When gaseous SiFBrI (name: bromofluoroiodosilyl radical) is calculated with binary-encounter-Bethe (BEB) theory on Hartree-Fock orbitals with an ωB97M-V threshold (remark: not checked against measurements), the electron-impact ionization rate coefficient (Maxwellian electrons, kT = 2 eV) is 4.6e-16 m³/s, the electron-impact ionization rate coefficient (Maxwellian electrons, kT = 3 eV) is 3.5e-15 m³/s, the electron-impact ionization rate coefficient (Maxwellian electrons, kT = 5 eV) is 2.1e-14 m³/s and the electron-impact ionization rate coefficient (Maxwellian electrons, kT = 10 eV) is 9.7e-14 m³/s.

We ran PBEsol + transition-state theory with r2SCAN vibrations on Al-Y divacancy in Al3Y (space group P63/mmc) (remark: the same calculation in r2SCAN missed its lab check on diffusion in compounds; a lower path may exist) and found that its log10 of the defect's own diffusion coefficient in cm²/s at 300 °C (in the basal plane) is -21.5.

We ran r2SCAN meta-GGA on LuB12 (space group Fm-3m) (r2SCAN structure) and found that its product ρλ of resistivity and mean free path (constant mean free path) is 18.4 ×10⁻¹⁶ Ω m².

When 2L PtSe2 with antiparallel AbC-AcB stacking order (site order bottom to top, uppercase = anion, E_ext = D/ε0 along +z (up), fixed ions, ΔV = V_vac(top) − V_vac(bottom), bare E_ext drop excluded) is calculated with r2SCAN+rVV10 (remark: not checked against measurements), the electrostatic potential step at -2 V/nm is -1922.6 mV, the electrostatic potential step at -1 V/nm is -920.7 mV, the electrostatic potential step at -0.4 V/nm is -319.9 mV, the electrostatic potential step at 0 V/nm is 80.6 mV, the electrostatic potential step at 0.4 V/nm is 481.3 mV and the electrostatic potential step at 1 V/nm is 1081.9 mV.

When a neutral Rb atom interacting with a neutral W atom in vacuum (lowest-energy electronic solution found) is calculated with scalar-relativistic r2SCAN, the energy of the next electron configuration found above the lowest (0.35 Å apart) is 0.06 eV, the energy of the next electron configuration found above the lowest (0.45 Å apart) is 0.89 eV, the energy of the next electron configuration found above the lowest (0.9 Å apart) is 0.44 eV, the energy of the next electron configuration found above the lowest (1 Å apart) is 0.80 eV, the energy of the next electron configuration found above the lowest (1.2 Å apart) is 0.24 eV and the energy of the next electron configuration found above the lowest (1.3 Å apart) is 0.48 eV.

We ran r2SCAN meta-GGA on an O atom (bonded to 1 In, 1 Ga and 2 Zn; 2.90 Å from the defect) at an O vacancy (charge 0; the missing O was bonded to 1 In, 1 Ga and 1 Zn; nearest metals Zn at 1.5 Å, Ga at 1.6 Å, In at 2.5 Å, Ga at 3.1 Å and Ga at 3.1 Å) in amorphous In-Ga-Zn-O (In:Ga:Zn = 1:3:2) (remark: such values missed their lab check; a learned potential made the glass) and found that its quadrupole coupling C_Q of ¹⁷O is -2.52 MHz and its field-gradient asymmetry η is 0.50.

When AlClI2 on Al/Rh-terminated RhAl(110) is calculated with rev-vdW-DF2 (remark: a pose with a barely broken bond is lower; some starts fell apart, so it may be short-lived), the shortest bond from adsorbate Al to surface Rh is 2.39 Å, the shortest bond from adsorbate Al to surface Al is 3.17 Å, the shortest bond from adsorbate I to surface Rh is 2.82 Å, the Al-Cl bond length within the adsorbate is 2.14 Å and the Al-I bond length within the adsorbate is 2.79 Å.

We ran PBE0-D3(BJ)//ωB97X-D3(BJ) on gaseous MoCpMe (name: (cyclopentadienyl)(methyl)molybdenum) (remark: the singlet is spin-contaminated, so the true gap is probably about twice this) and found that its electronic energy of the singlet relative to the triplet is 0.24 eV.

We ran HSE06 + Boltzmann transport with a constant mean free path on orthorhombic AlHf3N (space group Cmcm, No. 63) (r2SCAN-optimized geometry with lattice parameters a < c < b) (remark: the same calculation in r2SCAN missed its lab check; so anisotropic that a polycrystal's value can lie far from the mean) and found that its apparent carrier density from the size of the mean Hall coefficient at 295 K is 1.15 ×10²² cm⁻³ and its Hall mobility at 295 K per nm of mean free path is 3.46 cm²/(V s).

We ran r2SCAN meta-GGA on a free-standing 0.19 nm thick (100) film of cubic elemental rhodium (space group Fm-3m, No. 225) (thickness of 1 atomic plane) (remark: magnetic here, unlike the bulk, perhaps spuriously) and found that its density of states at the Fermi level is 1.73 states/(eV atom).

When an O atom (neighbours Zn at 1.97 Å (which has 4 O), Zn at 2.00 Å (4 O), Zn at 2.02 Å (5 O), In at 2.09 Å (4 O); 3.1 Å from the defect) at an O vacancy (charge +1; the missing O was bonded to 2 In and 2 Zn; nearest metals In at 2.0 Å, Zn at 2.1 Å, In at 2.2 Å, Zn at 2.9 Å and Zn at 3.5 Å) in amorphous InZnO_x (In/Zn = 1/2) is calculated with LAK on r2SCAN geometries (remark: not checked against measurements; a learned potential made the glass; it may ionize in a larger cell; this form is never the stable one in HSE06), the isotropic ¹⁷O hyperfine coupling is -42.2 MHz, the principal ¹⁷O hyperfine value (smallest in size) is -35.2 MHz, the principal ¹⁷O hyperfine value (middle in size) is -35.4 MHz and the principal ¹⁷O hyperfine value (largest in size) is -56.0 MHz.

We ran rev-vdW-DF2 on surface decomposition of SiCl2F* to SiClF* + Cl* on the Si termination of NiSi2(111) and found that its Si-Cl distance in the transition state (breaking bond) is 2.29 Å, its magnitude of the transition state's imaginary frequency (rigid slab) is 73 cm-1, its net Bader charge on the adsorbate in the transition state is -0.26 e and its zero-point correction to the forward barrier is -0.02 eV.

When loss of a C atom from CCHCHCHCC* to the Ru(0001) surface, leaving CCHCHCHC* + C* is calculated with harmonic transition-state theory on r2SCAN+rVV10//rev-vdW-DF2 (remark: the same calculation in rev-vdW-DF2 missed its lab check on barriers), the log10 of the forward rate constant in s⁻¹ (200 °C) is 2.9, the log10 of the forward rate constant in s⁻¹ (300 °C) is 4.7, the log10 of the forward rate constant in s⁻¹ (400 °C) is 6.0 and the log10 of the backward rate constant in s⁻¹ (300 °C, per site at unit coverages) is -2.6.

We ran rev-vdW-DF2//r2SCAN+rVV10 on the etch step *AlF + *N + HF(g) + H2O(g) → *AlF-F + *N-H + H2O(g) (HF splitting its H-F bond over AlF and N, with H2O as the proton's relay) on AlN(0001), with three F for every four top Al atoms (site with one N having initial d(N–Al) = 1.91, 1.93, 1.94, 1.95 Å, cell area 1.00 nm²) (remark: not checked against measurements; a higher saddle may lie on the way; a lower path may exist; other bonds change too; the polar slab has an unscreened field; the product isn't quite the equation's; the saddle covers only a later part of the step; the saddle covers only part of the step) and found that its reverse barrier (from the adsorbed products) is 1.66 eV.

We ran r2SCAN+rVV10 on the reaction 1/2 F2(g) → F(surface) on F-covered Al(100) at a coverage of 9.4 F atoms/nm², starting from the clean surface (1.27 nm² supercell) (remark: this method missed its lab check; a rebuilt layer, which a real surface needn't reach) and found that its mean reaction energy (from zero up to this coverage) is -4.78 eV and its mean reaction energy (from 6.3 per nm² up to this coverage) is -4.81 eV.

When the initial uptake of tricarbonyl(1,3-cyclohexadiene)ruthenium after the inhibitor acetic acid (100 Pa; a layer with a one-molecule gap in each cell wherever it stays, which leaves SiOCH with none) on bare Ru(0001) versus methylated amorphous SiO2 (SiOCH model) with 2.8 Si-CH3 per nm² and 1.4 OH per nm² (P_prec = 10 Pa) is calculated with transition-state theory on r2SCAN+rVV10 (no better than guessing on published processes) (remark: this method missed its lab check on sticking probabilities; first steps on ideal surfaces, not a film's selectivity; one patch of a glass that a learned potential made; the limits are for a further step that takes 1 s or no time; the slab may have a lower form; this approach missed its lab check on selectivity; uptake on Ru(0001) is rough), the lower limit of log10 of the uptake rate on Ru(0001) over that on SiOCH (150 °C) is -8.0, the lower limit of log10 of the uptake rate on Ru(0001) over that on SiOCH (250 °C) is -6.7, the lower limit of log10 of the uptake rate on Ru(0001) over that on SiOCH (350 °C) is -5.9, the upper limit of log10 of the uptake rate on Ru(0001) over that on SiOCH (150 °C) is -7.0, the upper limit of log10 of the uptake rate on Ru(0001) over that on SiOCH (250 °C) is -4.7 and the upper limit of log10 of the uptake rate on Ru(0001) over that on SiOCH (350 °C) is -4.4.

We ran DD-r2SCAN on a manganese-on-yttrium substitution in C-type yttrium sesquioxide (charge-state-specific ground-state geometry) (remark: the supercell may bias an open shell's anisotropy; not checked against measurements) and found that its lowest principal value of the elastic dipole (positive if it expands the crystal) (charge -1, Fermi level at the valence band top) is -3.9 eV, its middle principal value of the elastic dipole (positive if it expands the crystal) (charge -1, Fermi level at the valence band top) is -3.9 eV and its highest principal value of the elastic dipole (positive if it expands the crystal) (charge -1, Fermi level at the valence band top) is -0.6 eV.

When zb-Al0.75Sc0.25N:B with B on 2.08% of cation sites (fully relaxed, single Al35Sc12BN48 SQS) is calculated with DFT-LDA (remark: not checked against measurements), the energy relative to the wurtzite phase is 93.8 meV per formula unit.

We ran BEEF-vdW on rescaled rev-vdW-DF2 geometries on In substituting for one Cu atom at a depth of 3.6 Å in Cu(100) (remark: the same calculation in rev-vdW-DF2 missed its lab check on pure metals) and found that its substitution energy (In taken from gaseous InH3 minus 3/2 H2, Cu returned to solid Cu) is -1.69 eV and its segregation energy (from the like site 5.4 Å deep, negative if this site is favored) is 0.00 eV.

We ran DFT-LDA on wurtzite Al0.75Sc0.25N with 4.17% Be on the cation sublattice and 4.17% O on the anion sublattice (fully relaxed, single Al34Sc12Be2N46O2 SQS) (remark: not checked against measurements) and found that its lattice constant a is 3.203 Å and its lattice constant c is 4.909 Å.

When the gas-phase dissociation Al(iPr)Cl2⁺ → AlCl2 + iPr⁺ is calculated with ωB97M-V//ωB97X-D3(BJ) (remark: not checked against measurements), the dissociation energy at 0 K is 1.43 eV.

When a surface N atom (bonded to 2 H and Si; accepting an H bond from N, donating an H bond to N; level with the surface's top heavy atom; one of 6 alike) of β-Si3N4 (10-10) with surface densities of 4.5 nm⁻² for NH2 and 4.5 nm⁻² for NH is calculated with r2SCAN on r2SCAN+rVV10 geometries, the Bader charge of N (ground state) is -1.63 e and the Bader charge of N (with the core hole, counting its charge) is -1.41 e.

We ran r2SCAN with spin–orbit coupling on full-Heusler SnPd2Sc (DFT-r2SCAN optimised crystal structure) and found that its ballistic conductance per area (across the (001) plane) is 0.495 ×10¹⁵ S/m², its ballistic conductance per area (across the (110) plane) is 0.538 ×10¹⁵ S/m² and its ballistic conductance per area (across the (111) plane) is 0.555 ×10¹⁵ S/m².

We ran r2SCAN+rVV10 on (0001)-oriented wurtzite AlN between shorted (111)-oriented nickel electrodes (single-domain film of 8 cation layers, sharp interfaces, fcc Ni electrodes strained to the film lattice, layer 1 at the interface P points away from) (remark: not checked against measurements) and found that its density of states at the Fermi level in cation plane 1 is 0.0052 per eV per cation, its density of states at the Fermi level in cation plane 2 is 0.00078 per eV per cation, its density of states at the Fermi level in cation plane 3 is 7.6e-05 per eV per cation, its density of states at the Fermi level in cation plane 4 is 1.2e-05 per eV per cation, its density of states at the Fermi level in cation plane 5 is 5e-05 per eV per cation and its density of states at the Fermi level in cation plane 6 is 0.00041 per eV per cation.

When the gas-phase oxidative addition Mo(CH2CHCH2)Cp(CO) + CH3OH → MoH(CH2CHCH2)(CH3O)Cp(CO) is calculated with ωB97X-D3(BJ), the O-H distance (broken bond, in the product) is 2.44 Å, the O-H Mayer bond order (broken bond, in the product) is 0.00, the Mo-O distance (new bond in the product) is 2.05 Å, the Mo-O Mayer bond order (new bond in the product) is 0.72, the Mo-H distance (new bond in the product) is 1.68 Å and the Mo-H Mayer bond order (new bond in the product) is 0.89.

When RP-phase Ca3Ti2O7 ((001) film at +2% biaxial strain, space group Cmc21, the ideal Ruddlesden-Popper cell's axes a ≤ b) is calculated with r2SCAN+rVV10 (remark: not checked against measurements), the lattice constant a is 3.900 Å, the lattice constant b is 3.900 Å, the lattice constant c is 19.004 Å, the volume per formula unit is 144.54 Å³ and the mean bond angle at the anions that join octahedra is 156.6 degrees.

When SiMe2(NMe2)2 adsorbed on amorphous SiO2 with 4.1 F per nm² (molecular adsorption, coverage 0.69 nm⁻²) is calculated with HSE06-D3//r2SCAN+rVV10 (remark: not checked against measurements; one small patch, and a learned potential made the glass; the surface is metastable, as it has a lower form), the adsorption energy (negative if bound) is -0.78 eV.

We ran HISS on interstitial molecular H2 in amorphous indium gallium oxide (In:Ga = 1:1) (remark: a learned potential made the glass; not checked against measurements) and found that its standard deviation over sites beside voids of the lowest single-hop barrier (charge 0, from H2 to one H on metal and a hydroxyl) is 0.21 eV and its standard deviation over sites beside voids of the lowest single-hop barrier (charge 0, H2 moves to another place) is 0.45 eV.

We ran r2SCAN+rVV10 on the reaction Al-O + H2 → Al-H + H-O of one molecule with one Al-O bond in Al2O3 in the amorphous state (attack on Al bonded to 5 O, cleaving one typical 1.78 Å bond to O that links 3 Al, at 129° and 136° to that bond) (remark: a learned potential made the glass) and found that its zero-point correction to the energy of the molecule beside the bond before it reacts (relative to the free gas and the empty glass) is 0.14 eV.

When a vacuum-separated Hf0.5Zr0.5O2 (101) slab containing 8 cation planes and constructed from the non-centrosymmetric orthorhombic structure (space group Pca2_1) (polar axis c, Hf and Zr in alternate planes, with 1 × (O²⁻ added on the positive face and O²⁻ taken off on the negative face) per 37 Å² cell) is calculated with r2SCAN+rVV10 (remark: not checked against measurements; it may have no barrier to the lower form; only metastable), the mean cation Bader charge in cation layer 7 (counted from the polarization's positive face) is 2.65 e and the mean cation Bader charge in cation layer 8 (counted from the polarization's positive face) is 2.58 e.

When nitrogen diffusing interstitially in cubic palladium (space group Fm-3m, No. 225) is calculated with PBEsol on rescaled r2SCAN geometries (remark: the same calculation in r2SCAN missed its lab check on diffusivities; run without spin, though r2SCAN would give the crystal moments), the migration barrier for diffusion in three dimensions (without zero-point energy) is 1.09 eV and the migration barrier for diffusion in three dimensions (with zero-point energy from r2SCAN) is 1.09 eV.

When MoF6 on B-precovered Mo(110) (23.2 B/nm²) (supercell area of 1.12 nm²) is calculated with optB88-vdW//rev-vdW-DF2 (remark: the same calculation in rev-vdW-DF2 missed its lab check on clean surfaces; it binds differently on the clean surface), the change in adsorption energy from the clean surface (positive if weaker) is 2.28 eV.